Computed values

Within r2SCAN-D4//ωB97X-D3(BJ), the product complex (PC) for Rh(CH₂CHCH₂)(CO)₂ + PH₃ → Rh(PH₂)(CO)₂ + CH₃CHCH₂ (protolysis, gas phase) (total electron spin 0) (remark: not checked against measurements) is found to have an enthalpy minus the summed enthalpies of the isolated reactants, all at 298 K of -44.1 kJ mol⁻¹.
Within r2SCAN+rVV10, the reaction Ta-N-H* + TaCl5 → Ta-N-TaCl4* + HCl (next cycle's ligand exchange; following N-H* + TaCl5 → N-TaCl4* + HCl and then N-TaCl4* + NH3 → N-TaCl3(NH2)* + HCl and then N-TaCl3(NH2)* + NH3 → N-TaCl2(NH2)2* + HCl and then N-TaCl2(NH2)2* + NH3 → N-TaCl(NH2)3* + HCl and then N-TaCl(NH2)3* + NH3 → N-Ta(NH2)4* + HCl; the grafted Ta is bonded to one NH of the surface) on β-Si₃N₄(0001) surface with 6.0 NH₂/nm² and 6.0 NH/nm² (1.50 nm² surface cell) is found to have an E_HOMO (slab, vs. vacuum, before reaction) of -4.36 eV, an E_LUMO of the slab vs. vacuum (before the step) of -0.98 eV, a slab HOMO energy vs. vacuum after reaction (any gas-phase product removed) of -5.84 eV and a vacuum-aligned lowest empty level of the slab after reaction and purge of any gaseous product of -3.84 eV.
Within r2SCAN, a Ga atom (bonded to 4 O; 2.87 Å from the defect) at an O vacancy holding one H (charge -1; as H on metal; the missing O was bonded to 3 Ga; nearest metals Ga at 1.6 Å, Ga at 1.7 Å, Ga at 2.2 Å, Ga at 3.2 Å and Ga at 3.3 Å) in amorphous Ga-Zn oxide (Ga:Zn = 5:1) (remark: not checked against measurements; a learned potential made the glass; metals trap two of the electrons; without the cell's charged background, about 0.2 eV higher per unit of positive charge; with the core hole its sign may differ) is found to have an initial-state Ga 1s core-level binding energy shift relative to the Ga average in the defect-free film of 0.09 eV and an initial-state chemical shift of the Ga 1s XPS binding energy from the same atom's defect-free value of 0.05 eV.
the gas-phase protolysis Hf(CH3O)(NH2)3 + NH3 → Hf(NH2)4 + CH3OH was studied in ωB97X-D3(BJ), where its r(Hf–O) of the reacting bond in the first reactant equals 1.93 Å, its MBO of the reacting Hf–O bond in reactant 1 equals 1.03, its net charge on the Hf atom in reactant 1 by Hirshfeld partitioning equals 0.80 e, its d(H–N) of the reacting bond in the second reactant equals 1.01 Å and its BO_Mayer(H–N) of the reacting bond in reactant 2 equals 1.00.
Within HSE06 ΔSCF on r2SCAN+rVV10 geometries, a Sn atom (in C4H12N2Sn; bonded to 2 N, and to 2 O of the surface) of the adsorbed product of the step O-H* + O-Sn(NMe2)3* → (O)2Sn(NMe2)2* + HNMe2 (earlier: Sn(NMe2)4 binds at O-H and loses NMe2 as HNMe2) on a-InGaZnO₄ functionalized with OH at 6.9 groups/nm² (at a coverage of 0.86/nm²) (remark: not checked against measurements; one small patch, and a learned potential made the glass; the surface is metastable, as it has a lower form; the product may have lower forms) is found to have a ΔE_B(Sn 3d5/2) relative to Sn bonded to 4 N in gas-phase TDMASn of -0.52 eV.
Within LDA, perovskite BaZrO₃:Sc,F (1 Sc_Zr + 1 F_O per 8 f.u.) (lowest-energy config. found, stress = 0, SG Pm, pseudocubic a ≤ b ≤ c, single domain, 0 K, const. strain) (remark: the same calculation in r2SCAN+rVV10 missed its lab check; the cell is polar, so this may be a frozen ferroelectric's response) is found to have a ⟨ε_s⟩ of 43.1, a static k-value in the a direction of 43.1, a static ε_r along b of 45.7 and a static permittivity ε_c of 40.5.
breakdown of CHCHC* into CHC* and CH* on an Ir(211) surface carrying a preadsorbed O layer of 5.5 atoms per nm² (1.09 nm² surface supercell) was studied in harmonic transition-state theory on r2SCAN+rVV10//rev-vdW-DF2 (remark: the same calculation in rev-vdW-DF2 missed its lab check on clean surfaces' barriers), where its log10(k_1/s⁻¹), forward step, T = 200 °C equals -1.3, its log10(k_1/s⁻¹), forward step, T = 300 °C equals 1.2, its log10(k_1/s⁻¹), forward step, T = 400 °C equals 3.0 and its log10(k_rev/s⁻¹) at 300 °C, per site at unit coverages equals -1.9.
Within rev-vdW-DF2, an ordered monolayer of the thiol C6H6S (R-SH → RS* + H*, R = phenyl, H* on a surface anion) on unfunctionalized MgO(100) (remark: this kind of calculation missed its lab check; at one density or more, protons moved, so the layer isn't quite the equation's product) is found to have a packing density with the lowest energy per molecule among 3.25, 3.79 and 4.55 of 3.25 molecules/nm².
Within TASK on r2SCAN geometries, 4H-SiC (P63mc) with Mn on 2.78% of the Si sites (1.3×10²¹ cm⁻³) (periodic array of neutral dopants, site beside 4 C (quasi-cubic), at the undoped r2SCAN lattice, site symmetry 3m, no spin-orbit coupling) (remark: not checked against measurements; another form is close in energy, and other methods may prefer it) is found to have a calculated centroid of the lowest majority-spin in-gap impurity band above the VBM of 1.06 eV, a calculated onset of the lowest majority-spin impurity band in the gap relative to E_VBM of 0.77 eV, a calculated upper edge of the lowest impurity band for majority spin in the forbidden gap relative to the valence-band top of 1.53 eV, an occupation of the lowest in-gap majority-spin impurity band of 85 %, a Mn-projected weight of the lowest spin-majority gap impurity band of 48 % and a share on Mn's neighbours of the lowest majority-spin impurity band in the gap of 27 %.
Within rev-vdW-DF2, SiH₃CH₃(ads) → SiH₂CH₃(ads) + H(ads) on NbSi₂(101̄2) (Si termination, I precoverage 5.2 nm⁻²) (1.53 nm² surface supercell) (remark: the surface itself rearranges; the layer rearranges into a higher form than its reference, and a lower one may exist) is found to have a Si-H bond length in the transition state (breaking bond) of 1.98 Å, a magnitude of the TS imaginary frequency with the slab atoms held fixed of 221 1/cm, a net charge on the adsorbate at the saddle point (Bader partitioning) of -0.56 e and a zero-point vibrational energy correction to the forward reaction barrier of -0.07 eV.
Fe on Hf's site in HfSiO4 (I41/amd) (in its lowest form at each charge) was studied in HSE06 (remark: the supercell may bias an open shell's anisotropy; not checked against measurements), where its variation in defect formation energy with Fermi level at the top of the valence band, charge state -1, isotropic volume change of -1.5% equals -64 meV, its variation in defect formation energy with Fermi level at the top of the valence band, charge state -1, isotropic volume change of +1.5% equals 50 meV, its change in defect formation energy at -2% biaxial strain in the (001) plane for charge state -1, with the Fermi level at the VBM equals -245 meV, its change in defect formation energy at +2% biaxial strain in the (001) plane for charge state -1, with the Fermi level at the VBM equals 111 meV, its formation enthalpy change of the defect in charge state -1 with uniaxial loading along [100] to -1% strain, preferred orientation, Fermi energy at the valence-band edge equals -52 meV and its formation enthalpy change of the defect in charge state -1 with uniaxial loading along [100] to +1% strain, preferred orientation, Fermi energy at the valence-band edge equals 35 meV.
The Be–Be complex (Be(Ga)–Be(Ga)) in GaN (gallium(III) nitride) (most stable configuration of each charge state) was studied in HSE06 (remark: the pair may not be bound; not checked against measurements), where its lowest principal value of the elastic dipole tensor for q = -2, E_F = E_VBM (positive = expansive) equals -18.2 eV, its second-largest principal value of the elastic dipole tensor P_ij at q = -2 with the Fermi level at the valence band edge (positive sign for expansion) equals -17.8 eV and its highest principal component of the elastic dipole tensor, P_max (charge state -2, Fermi level at the valence band maximum, positive for expansion of the host) equals -12.8 eV.
Within HSE06 on r2SCAN+rVV10 geometries, antipolar orthorhombic (Pbca) ZrO2 with uncompensated vacancies on 1.56% of the O sites (clamped to the polar phase's (001) plane at -2% biaxial strain, in its own lowest orientation, Zr32O63 cell) (remark: not checked against measurements) is found to have a total energy difference with respect to the Pca2_1 ferroelectric film of -32.3 meV per formula unit.
Within r2SCAN on r2SCAN+rVV10 geometries, a C atom (bonded to 2 H, C and P) of intact adsorbed BuPO3H2 on bare Cu(111) surface (at a coverage of 0.67/nm²) is found to have a Bader effective charge of carbon in the ground state of -0.66 e, a QTAIM charge of C in the presence of the core hole, including the hole's charge of -1.41 e and an increase in the adsorbate's Bader electron population with the core hole (an overestimate of the charge transfer) of 0.30.
SiH(CH₃)₃(a) → SiH(CH₃)₂(a) + CH₃(a) on the platinum (111) surface was studied in harmonic transition-state theory on r2SCAN+rVV10//rev-vdW-DF2 (remark: the same calculation in rev-vdW-DF2 missed its lab check on barriers; it probably has a faster way to split), where its log10(k_1/s⁻¹), forward step, T = 200 °C equals 2.1, its log10(k_1/s⁻¹), forward step, T = 300 °C equals 3.8, its log10(k_1/s⁻¹), forward step, T = 400 °C equals 5.0, its log10(k_rev/s⁻¹) at 300 °C, per site at unit coverages equals -6.1 and its log10 of the fraction of gas-phase collisions with the surface that lead to reaction at 300 °C equals -5.8.
the reaction CH2C* → CHC* + H* on Mo/Si-terminated tetragonal MoSi2(110) was studied in r2SCAN+rVV10//rev-vdW-DF2 (remark: the same calculation in rev-vdW-DF2 missed its lab check; a much lower path may exist), where its barrier height from the adsorbed reactant to the transition state equals 1.71 eV.
A substitutional Mo impurity at the In site (Mo(In)) in InAs (indium(III) arsenide) (defect charge +1, spin magnetic moment 2 μ_B) was studied in r2SCAN, where its Mo–As distance to the 4 nearest As neighbors equals 2.48 Å.
Within r2SCAN+rVV10//rev-vdW-DF2, SiHCl₃ on Si-terminated C54 TiSi₂(111) with a preadsorbed iodine density of 5.9 × 10¹⁴ atoms/cm² (1.36 nm² surface supercell) (remark: the same calculation in rev-vdW-DF2 missed its lab check on clean surfaces; the layer has a lower arrangement that the search missed) is found to have an adsorption energy E_ads (negative = bound) of -0.34 eV.
The reaction O-Zr(NEtMe)3* → O-ZrH(NEtMe)2* + MeN=CHMe (β-hydride elimination; following O-H* + Zr(NEtMe)4 → O-Zr(NEtMe)3* + HNEtMe; the grafted Zr is bonded to one O and one OH of the surface) on α-cristobalite SiO₂(101) at a hydroxyl coverage of 4.9 nm⁻² (one OH per silanol Si) (1.63 nm² surface cell) was studied in rev-vdW-DF2//r2SCAN+rVV10 (remark: not checked against measurements), where its reaction barrier equals 1.48 eV, its reverse barrier from the adsorbed products equals 0.25 eV and its overall kinetic barrier (largest E_later − E_earlier over all pairs of states, counting desorption) equals 2.24 eV.
The Ca–Ge complex (Ca(Al)–Ge(Al)) in AlN (aluminium nitride) (charge +1, spin 1/2, about C1 symmetry, nucleus: Al with 4 N at 1.86 to 1.94 Å, 1.94 Å from the atom with the most spin) was studied in DD-PBE0 on HSE06 geometries (remark: the isotropic part lacks core polarization), where its ²⁷Al isotropic hyperfine coupling constant equals -21.5 MHz and its ²⁷Al anisotropic hyperfine constant b (A∥ = a + 2b) equals 0.96 MHz.
Within r2SCAN+rVV10, the band of the Si-O stretch of O bonded to two Al and Si (mixed with the skeletal bend at Si bonded to three C and O; one mode per cell) at the reacting site after the step O-H* + SiMe3Cl → O-SiMe3* + HCl on hydroxyl-covered (0001) face of alpha-Al₂O₃ with 15.3 bridged OH groups/nm² (1.4 nm² supercell) (remark: the product may have lower forms) is found to have a share of the assigned vibration in the band of 44 %.
The La–Y complex (La(Zr)–Y(Zr)) in ordered Hf₀.₅Zr₀.₅O₂ (Pc, #7) (polar orthorhombic phase, Hf and Zr in alternate (001) planes, charge -1, spin 1/2, about C1 symmetry, nucleus: O with 1 O at 2.12 Å, 2 Hf at 2.18 to 2.26 Å, 1 Zr at 2.21 Å and 1 Y at 2.38 Å, 2.12 Å from the atom with the most spin) was studied in PBEsol on HSE06 geometries (remark: this charge is never the stable one), where its isotropic ¹⁷O hyperfine constant A_iso equals -49.2 MHz, its anisotropic part b of the ¹⁷O hyperfine interaction (A∥ = a_iso + 2b) equals -54.6 MHz, its e²qQ/h for ¹⁷O equals -5.39 MHz and its spin-up minus spin-down electron count in the atom's Voronoi cell equals 0.347 electrons.
Within r2SCAN ΔSCF, a Ga atom (neighbours O at 1.87, 1.92, 1.96 and 2.08 Å; H at 1.61 Å; nearest metal Zn at 2.86 Å; 1.61 Å from the defect) at an O vacancy with one H 2.5 Å away (charge -1; as H on metal; the missing O was bonded to 2 Ga and 2 Zn; the metals nearest to the vacant site are Zn at 1.6 Å, Ga at 2.1 Å, Ga at 2.2 Å, Zn at 2.4 Å and Ga at 3.6 Å) in amorphous Ga-Zn oxide (Ga:Zn = 2:1) (remark: not checked against measurements; a learned potential made the glass; metals trap two of the electrons; without the cell's charged background, about 0.2 eV higher per unit of positive charge) is found to have a core-electron binding energy shift ΔCEBE of Ga 2p from the Ga mean in the defect-free film of -0.71 eV.
Within RPBE//rev-vdW-DF2, the reaction RhCl(CO)2* → RhCl(CO)* + CO* on Rh(211) precovered with 7.5 CH3 per nm² (1.07 nm² cell) (remark: the layer rearranges into a higher form than its reference, and a lower one may exist) is found to have a transition-state energy referenced to the vapor-phase reactant of 1.47 eV and a TS energy shift, covered minus clean surface, gas-referenced of 4.09 eV.